Simulation summary

Crystal	Space group	Case	Functional	Average DOS within approximately ±0.2 eV of the Fermi level [states/eV per atom]
BaSi2	P6/mmm	at 2 GPa	PW91+SOC	0.560